DFT results

rhombohedral ordered Cd0.4Hg0.4Zn0.2S in R3m, No. 160 / PET-OMat-S (machine-learned potential) / lowest zone-center optical phonon frequency (negative if imaginary): 22.58 cm-1 / average lattice thermal conductivity at 300 K: 1.577 W/mK / lattice contribution to the thermal conductivity normal to the c axis at 300 K: 1.858 W/mK / lattice contribution to the c-axis thermal conductivity at 300 K: 1.016 W/mK / lattice thermal conductivity (κxx + κyy + κzz)/3 at 300 K with one isotope per element: 1.596 W/mK
tetragonal HfZnCu2S4 in I-42m, No. 121 / GGA-PBEsol / lowest zone-center optical phonon frequency (negative if imaginary): 60.15 cm-1